Simulation summary

When surface decomposition of CH$_2$NCH* to CHNCH* + H* on the Si termination of tetragonal-phase MoSi$_2$(112) is calculated with optB88-vdW//rev-vdW-DF2 (remark: not checked against measurements; the surface itself rearranges), the reaction energy (each species adsorbed separately) is 0.39 eV.